According to r2SCAN+rVV10, LiMgInSe3 (Cm) has a bulk modulus of 40 GPa.

At the the study of adsorption in HSE06 (starting from r2SCAN's structures) level, a C15 HfW2(3 1 1) slab shows an adsorption energy of O by HSE06 of -3.22 eV, an adsorption energy of N by HSE06 of -3.14 eV and an adsorption energy of N less that of O by HSE06 of 0.08 eV.

According to r2SCAN meta-GGA, a neutral Ag vacancy in AgRhS2 (P21/m) has a change of the net moment by a vacancy of 0.00 μB.

According to r2SCANh, Y8MnSc18N27 (C2/m) (remark: the magnetic order is undecided) has a magnetic moment of 0.07 μB/atom.

At the r2SCAN meta-GGA level, NbS3-I (P-1) shows an electronic permittivity by r2SCAN of 9.46.

According to r2SCAN+U, an Y7ScCr8Te8O48(01-11) slab (P-1) (remark: may be polar) has a surface energy of 1.33 J/m2.

At the DD-RSH-CAM, as a correction to r2SCAN+rVV10 level, a MgCdSe2(0 1 0) slab (Pmn2_1) shows an electron affinity by DD-RSH-CAM of 3.93 eV and an ionisation energy by DD-RSH-CAM at the most stable face of 7.02 eV.

According to r2SCAN meta-GGA, Hf16Mo16C31F (R3m) (treated as non-magnetic) has a calculated band gap of 0.00 eV.

According to r2SCAN meta-GGA, CoPt2 (I4/mmm) has a magnetic moment of 0.92 μB/atom.

At the the study of adsorption in HSE06 (starting from r2SCAN's structures) level, a Ti2Nb2C3(10-17) slab (R-3m) shows an adsorption energy of H by HSE06 of -1.644 eV.

According to r2SCAN meta-GGA, the (112) surface of Re2FeSi (Imm2) (remark: on the second side of (112), next to Fe and Re) has an energy of NH3's fragments side by side in r2SCAN of -1.54 eV.

At the r2SCAN meta-GGA level, MgNiO2 (P4/mmm) shows a shear modulus of 122 GPa and a Young's modulus of 301 GPa.

According to RPBE, a tetragonal Mo2N(0 0 1) slab (slab: large) has an adsorption energy of H by RPBE of -0.27 eV, an adsorption energy of OH by RPBE of -0.67 eV and an adsorption energy of H less that of OH by RPBE of 0.40 eV.

At the r2SCAN meta-GGA level, the (102) surface of Be4Te3Se (I-42m) (remark: on (102), C next to Be, H to Be and Te) shows a barrier to splitting gaseous CH4 in r2SCAN of 1.513 eV, a barrier to splitting adsorbed CH4 in r2SCAN of 1.58 eV and a transition-state energy for splitting CH4 in r2SCAN of 1.51 eV.

According to r2SCAN meta-GGA, Tb2(CN2)3 (C2/m) has a shear modulus of 45 GPa and a Young's modulus of 120 GPa.

According to r2SCAN+rVV10, AlNbCl8 (Cmcm) has a magnetic moment of 0.00 μB/atom.